Calculated properties

ordered CdSe0.5S0.5 in P3m1, SL with (m, n) = (4, 4) / Stillinger-Weber (force field) / average volume per atom: 26.2 A^3/atom
TaV2C2 in R-3m / r2SCAN-L / average volume per atom: 11.2 A^3/atom